Simulation summary

PBEsol on HSE06 geometries gives Os replacing Hf in baddeleyite-type HfO2 (charge +1, spin 3/2, about C1 symmetry, nucleus: Os with 6 O at 1.89 to 2.05 Å, part of the defect and with the most spin) an atomic spin population (Voronoi partitioning) of 1.921 electrons.

HSE06 gives an O atom (bonded to 3 Al at 1.76 to 1.95 Å; 3.8 Å from the defect's centre; 5.6 Å into the amorphous Al2O3 from the interface) at interstitial H (charge +1; 4.9 Å into the amorphous Al2O3 from the interface) in a stack of amorphous HfO2 on amorphous Al2O3 (remark: one small model of the interface) a ground-state intrinsic atomic orbital (IAO) charge on the oxygen atom of -0.89 e.

r2SCAN gives a pair made of Cd replacing Ga and Sc replacing Ga in GaN (charge state -1) (remark: such values missed their lab check) a N 1s XPS binding energy shift from the pristine host (initial-state approximation, one atom 1.3 Å away from the defect center) of -1.28 eV, a N 1s XPS binding energy shift from the pristine host (initial-state approximation, one atom 2.2 Å away from the defect center) of -0.83 eV, an initial-state N 1s core-level binding-energy shift relative to the perfect crystal, averaged over 2 atoms 2.7 Å from the defect center of -0.96 eV, an initial-state N 1s core-level binding-energy shift relative to the perfect crystal, averaged over 2 atoms 3.2 Å from the defect center of -0.79 eV, a N 1s XPS binding energy shift from the pristine host (initial-state approximation, one atom 3.6 Å away from the defect center) of -0.90 eV and a N 1s XPS binding energy shift from the pristine host (initial-state approximation, one atom 4.5 Å away from the defect center) of -0.12 eV.

r2SCAN-D4//ωB97X-D3(BJ) predicts that gaseous Ge(MeCp)2 (name: bis(methylcyclopentadienyl)germanium) (remark: not checked against measurements) has a vertical ionisation energy (VIE) of 7.31 eV, an adiabatic ionization energy (AIE) including structural rearrangement of the cation of 6.86 eV, an AEA (anion rearranges) of 0.40 eV and a vertical electron detachment energy of the rearranged anion of 1.42 eV.

r2SCAN-D4/SMD//B3LYP-D4 gives H3PO4-mediated aqueous cleavage of the Si-O bond of Si(OH)2-O in a Si(OH)2O(SiH2O)3 ring cluster for SiO2, with H3O⁺ (associative alternative to the most favorable pathway found, 1 M etchant as a preformed complex, 3 added explicit waters) (remark: this method missed its lab check) an effective activation Gibbs energy at 25 °C (maximum rise above the lowest preceding minimum, reactants included) of 74.1 kJ/mol.

r2SCAN predicts that Rh (fcc) sigma-3 (111)[1-10] symmetric tilt grain boundary containing Ta (solute at its minimum-energy site, area per solute 0.75 nm²) has a nearest Rh neighbour distance from the Ta solute of 2.68 Å, a Bader charge of the Ta solute of 1.62 e and a tantalum solute atomic volume from Voronoi analysis of 13.7 Å³.

r2SCAN predicts that an In atom (bonded to 6 O; 3.77 Å from the defect) at an O vacancy (charge +2; the missing O was bonded to 1 In and 2 Ga; nearest metals Ga at 2.1 Å, Ga at 2.2 Å, In at 2.3 Å, Ga at 3.2 Å and In at 3.5 Å) in non-crystalline In-Ga oxide of metal composition In:Ga = 2:1 (remark: such values missed their lab check, which had only other elements; a learned potential made the glass) has a ¹¹⁵In quadrupolar coupling constant C_Q of 178 MHz and a quadrupolar asymmetry parameter ηQ of 0.25.

r2SCAN gives a Ga atom (with a share of the trapped electrons; neighbours O at 1.89, 1.90 and 1.93 Å; nearest metal Ga at 2.63 Å; 1.65 Å from the defect) at an O vacancy (charge 0; the missing O was bonded to 3 Ga; nearest metals Ga at 1.6 Å, Ga at 1.7 Å, Ga at 2.3 Å, Ga at 3.2 Å and Ga at 3.3 Å) in non-crystalline Ga-Zn oxide of metal composition Ga:Zn = 5:1 (remark: a learned potential made the glass; includes a lasting rearrangement of the glass) a defect-induced increase in the s-electron population of the atom's sphere of 0.09.

HSE06 gives I replacing Te in rhombohedral Sb2Te3 [R-3m] (6c site, 3 antimony neighbours, average distance 3.00 Å, chemical potentials fixed at the pure-element values) (remark: an unsure finite-size correction; not checked against measurements) a defect formation enthalpy with the Fermi energy at midgap of 0.06 eV and a formation energy at the VBM for charge state +1 of -0.17 eV.

LAK on r2SCAN geometries predicts that an O atom (bonded to 2 Ga and 1 Zn; 3.46 Å from the defect) at interstitial H (charge -1; as H on metal; nearest metals Zn at 1.7 Å, Zn at 1.7 Å, Ga at 3.1 Å, Ga at 3.2 Å and Ga at 3.4 Å) in non-crystalline Ga-Zn oxide of metal composition Ga:Zn = 1:1 (remark: such values missed their lab check; a learned potential made the glass; usually not the lowest form at this charge; the sign means little, as η is near 1) has a ¹⁷O quadrupole coupling constant (C_Q) of 4.18 MHz.

HSE06-D3(BJ)//r2SCAN+rVV10 gives the reaction O-H* + AlH3(NMe3) → O-AlH2(NMe3)* + H2 (first ligand exchange) on hydroxylated α-Al2O3(0001) surface with 15.3 nm⁻² of bridging OH (lateral cell size 1.37 nm²) (remark: r2SCAN+rVV10 missed its lab check on barriers; a higher saddle may lie on the way) an activation energy from the adsorbed state of 0.77 eV, a TS energy relative to isolated reactants of -0.48 eV and a reverse activation energy relative to the adsorbed products of 1.20 eV.

RPBE on r2SCAN geometries gives Cr hopping between interstitial positions in Ta [Im-3m] (remark: not checked against measurements; activation energies built on it missed their lab check) a 3D migration barrier of 0.30 eV.

transition-state theory on HSE06//r2SCAN+rVV10 with r2SCAN+rVV10's prefactor predicts that a single zinc adatom on the germanium (100)-(2×1) surface with one hydrogen atom bonded to every dimer atom (remark: the same calculation in r2SCAN+rVV10 missed its lab check on barriers; only a scale, as the barrier is under 3 kT) has a jump rate per path in the next-easiest direction after the easiest at 25 °C of 6e+11 s⁻¹, a jump rate per path in the next-easiest direction after the easiest at 100 °C of 9e+11 s⁻¹, a jump rate per path in the next-easiest direction after the easiest at 250 °C of 1.4e+12 s⁻¹ and a jump rate per path in the next-easiest direction after the easiest at 400 °C of 1.9e+12 s⁻¹.

RPBE + transition-state theory with a kT/h prefactor gives an ordinary near-interface As–As bond in Al2O3/GaAs(001) (As-terminated substrate) (1.0 Å into the GaAs from interface 1, the upper As-terminated (001) face of GaAs against Al2O3, total charge 0, reaction: among the atoms of As-As + HF, a step that breaks As-H and forms As-H) (remark: one path at one site in one model; a more direct path may be much lower; not checked against measurements) a base-10 logarithm of the zero-point-corrected forward rate in s⁻¹ at 125 °C of -5.5, a base-10 logarithm of the zero-point-corrected forward rate in s⁻¹ at 400 °C of 2.3, a log10 of the ZPE-corrected reverse rate constant in s⁻¹ at 125 °C of 0.6 and a log10 of the ZPE-corrected reverse rate constant in s⁻¹ at 400 °C of 5.9.

rev-vdW-DF2 gives the band of the rock of GeH3 bonded to Ir (mixed with the bend of IrH bonded to 9 Ir; 2 modes per cell) at the reacting site after the step GeH4 → GeH3* + H* on bare Ir(111) surface (A_cell = 1.0 nm²) (remark: such values missed their lab check in r2SCAN+rVV10; the product may have lower forms) an intensity-weighted mean harmonic frequency of 444 1/cm.

r2SCAN predicts that a free-standing 1.16 nm thick (111) film of TaC [Fm-3m] (9 atomic layers, both faces Ta-terminated, 300 K, current along [1-21]) (remark: not checked against measurements) has a width-normalized ballistic conductance at ΔEF = -0.2 eV of 5.11 G₀/nm, a width-normalized ballistic conductance at ΔEF = -0.1 eV of 4.81 G₀/nm, a width-normalized ballistic conductance at ΔEF = +0.1 eV of 8.52 G₀/nm and a width-normalized ballistic conductance at ΔEF = +0.2 eV of 8.96 G₀/nm.

HSE06 on r2SCAN geometries predicts that an In atom (bonded to 6 O; 3.93 Å from the defect) at an O vacancy (charge 0; the missing O was bonded to 1 Ga and 2 Zn; nearest metals Zn at 1.6 Å, Ga at 1.6 Å, Zn at 2.1 Å, Zn at 3.3 Å and Ga at 3.3 Å) in amorphous InGaZnO_x (In/Ga/Zn molar ratio 1/1/2) (remark: such values missed their lab check, which had only other elements; a learned potential made the glass; includes a lasting rearrangement of the glass; the sign means little, as η is near 1) has a ¹¹⁵In quadrupolar coupling constant C_Q of -147 MHz.

RPBE//rev-vdW-DF2 gives cleavage of Si3H8* into SiH3SiH2SiH2* + H* on a CoSi2(111) slab terminated by Si and pre-covered by 0.7 iPr-dad per nm² (1.49 nm² cell, iPr-dad: 1,4-diisopropyl-1,4-diazabutadiene) (remark: an adsorbed state may be short-lived) a reverse Ea relative to isolated adsorbed products of 1.48 eV.

harmonic transition-state theory on optB88-vdW//rev-vdW-DF2 gives the decomposition of SiCl2CH3* to SiClCH3* and Cl* on the Sc/Si-terminated (010) surface of ScSi indexed with c < a < b (remark: the same calculation in rev-vdW-DF2 missed its lab check on barriers; no saddle was found on the path; a reactant or product has no intact minimum; further bonds break past the saddle) a log₁₀ of the forward rate constant kf (s⁻¹) at 200 °C of 12.9, a log₁₀ of the forward rate constant kf (s⁻¹) at 300 °C of 13.0 and a log₁₀ of the forward rate constant kf (s⁻¹) at 400 °C of 13.1.

r2SCAN+rVV10 predicts that the band of the Si-O stretch of OH bonded to Si (mixed with the bend of OH bonded to Si; motion of the slab's own bonds; 5 modes per cell) at the reacting site after the step Hf-O-H* + AlMe3 → Hf-O-AlMe2* + CH4 (earlier: HfCl4 binds at O-H and loses Cl as HCl, then H2O replaces the grafted group's Cl with OH, releasing HCl (three times)) on α-cristobalite SiO2(101) surface with 4.9 single silanol groups per nm² (A_cell = 1.6 nm²) (remark: such values missed their lab check in r2SCAN+rVV10; the product may have lower forms) has an intensity-weighted mean harmonic frequency of 943 1/cm and an ω_harm (D in place of H) of 913 1/cm.

PBEsol gives the band of the wag of NH2 bonded to Hf (mixed with the torsion of NH2 bonded to Hf; one mode per cell) at the reacting site after the step N-HfCl2(NH2)* + NH3 → N-HfCl(NH2)2* + HCl (earlier: HfCl4 binds at N-H and loses Cl as HCl, then NH3 replaces the grafted group's Cl with NH2, releasing HCl) on (0001)-oriented β-Si3N4 with 6.0 NH2 and 6.0 NH surface species per nm² (A_cell = 1.5 nm²) (remark: such values missed their lab check in r2SCAN+rVV10; the product may have lower forms; less sure, as it couples to atoms that were held) a harmonic wavenumber of 467 1/cm.

ωB97M-V/C-PCM//B3LYP-D4 gives the aqueous cleavage of the Si-Ge bond of SiH2-Ge on an edge of a ten-atom cage cut from silicon and capped with H, as on a (100) face, with Si elsewhere (a cluster model of SiGe) by HF2⁻ (3 further explicit waters, etchant at 1 mol/L, associative path) (remark: this method missed its lab check; rough, as its top isn't a saddle; ωB97M-V's barriers for Ge and SiGe are far above those from measured etch rates) an effective activation Gibbs energy at 25 °C (maximum rise above the lowest preceding minimum, reactants included) of 71.0 kJ/mol and a log10 of the pseudo-first-order Eyring rate constant per bond in s⁻¹ at 25 °C and 1 mol/L etchant of 0.4.

r2SCAN ΔSCF on r2SCAN+rVV10 geometries gives an O atom (bonded to C, and to Zr of the surface; one of 2 alike) of intact adsorbed CO2 on bare monoclinic-phase ZrO2 (-111) substrate (coverage = 0.75/nm2) (remark: not checked against measurements) an O 1s binding energy shift relative to O bonded to C in gas-phase CO2 of -4.99 eV, an initial-state contribution to the O 1s core-level shift relative to O bonded to C in gas-phase CO2 of -2.20 eV and a final-state component ΔE_final of the O 1s shift from O bonded to C in CO2 gas of -2.79 eV.

r2SCAN+rVV10 predicts that Hf on Mo's site beside O on S's site in free-standing monolayer 2H-MoS2 has a favoured charge state q for EF in the middle of the gap of -1 e.

B3LYP-D4/C-PCM predicts that Ge-Ge bond breaking by HF in aqueous germanium etching (cluster model GeH2(GeH3)-GeH3) (6 additional explicit water molecules, 1 M etchant, direct pathway without adduct formation) (remark: this method missed its lab check; ωB97M-V's barriers for Ge and SiGe are far above those from measured etch rates) has a rise in G at 25 °C evaluated between the same two points as the ωB97M-V barrier of 166.5 kJ/mol.

HSE06 on r2SCAN geometries predicts that a hydroxyl's H at interstitial H (charge +1) in non-crystalline In-Ga oxide of metal composition In:Ga = 3:1 (remark: such values missed their lab check, which had only other elements; a learned potential made the glass; some sites aren't minima in HSE06; some sites include a lasting rearrangement of the glass) has a ²H C_Q magnitude (mean of the 3 sites on O bonded to 1 In and 1 Ga) of 0.260 MHz.

r2SCAN on HSE06 geometries predicts that N on O's site next to interstitial H in alpha-quartz GeO2 [P3121] (charge +1, spin 1/2, about C1 symmetry, nucleus: O with 2 Ge at 1.74 to 1.75 Å, 3.16 Å from the atom with the most spin) (remark: in a test radical the isotropic part was over 25% off the all-electron value) has an isotropic ¹⁷O hyperfine constant A_iso of -2.09 MHz and a ¹⁷O anisotropic HFCC A_aniso (A∥ = A_iso + 2A_aniso) of -3.08 MHz.

optB88-vdW//rev-vdW-DF2 gives the reaction Mo(N(CH3)2)4* → Mo(CH3NCH2)(N(CH3)2)3* + H* on Si-terminated tetragonal MoSi2(112) precovered with 4.8 CH3 per nm² (lateral cell area: 1.65 nm²) (remark: the same calculation in rev-vdW-DF2 missed its lab check on clean surfaces' barriers; the barrier may be too high, as the path starts above the reactants' lowest state; the clean surface was searched harder than the layer; it binds differently on the clean surface) a transition-state destabilisation relative to the clean surface, both energies referenced to the gas (positive = less stable) of 3.02 eV.

G0W0@ωB97X-D3(BJ)//ωB97X-D3(BJ) gives gaseous MoO(Me-amd)2 (name: bis(N,N'-dimethylacetamidinato)oxomolybdenum) (remark: not checked against measurements) an EB of occupied level 13 (numbered from the HOMO, degenerate levels grouped) of 14.1 eV, an EB of occupied level 14 (numbered from the HOMO, degenerate levels grouped) of 14.4 eV, an EB of occupied level 15 (numbered from the HOMO, degenerate levels grouped) of 14.6 eV, an EB of occupied level 16 (numbered from the HOMO, degenerate levels grouped) of 15.0 eV, an EB of occupied level 17 (numbered from the HOMO, degenerate levels grouped) of 15.7 eV and an EB of occupied level 18 (numbered from the HOMO, degenerate levels grouped) of 16.2 eV.

rev-vdW-DF2 gives atomic H on the TiN(100) surface (the most weakly bound atom of an adsorbed layer of 9.8 H atoms/nm² (7 per cell), with the others left on the surface, most stable site) (remark: metastable, as a structure with two adatoms bonded lies lower) a height of H relative to the top atomic plane of the clean surface of 1.75 Å, a minimum H–Ti interatomic distance of 1.77 Å, a distance d_H–H to the nearest neighbouring H of the overlayer of 2.30 Å and a Bader charge on H of -0.44 e.

r2SCAN ΔSCF on HSE06 geometries gives a Ga atom (bonded to 3 O at 1.79 to 1.83 Å and 1 F at 1.93 Å; bonded to the added F; 0.6 Å into the amorphous InGaZnO4 from the interface) at an O vacancy with added 2 F (charge 0; 2.4 Å into the amorphous Al2O3 from the interface) in a stack of all-amorphous Al2O3-on-InGaZnO4 stack (remark: atoms' shifts narrowly missed their lab check; one small model of the interface) a Ga 2p BE shift (reference: mean peak position inside the amorphous InGaZnO4, defect absent) of 0.30 eV.

r2SCAN on HSE06 geometries gives a pair made of Li replacing Mg and Na replacing Mg in MgO (charge -1, spin 1/2, about Cs symmetry, nucleus: O with 4 Mg at 2.03 to 2.16 Å and 1 Na at 2.26 Å, with the most spin) (remark: HSE06, which gave the structure, may spread the hole too far; in a test radical the isotropic part was over 25% off the all-electron value) an isotropic ¹⁷O hyperfine constant A_iso of -59.2 MHz and a ¹⁷O anisotropic HFCC A_aniso (A∥ = A_iso + 2A_aniso) of -80.4 MHz.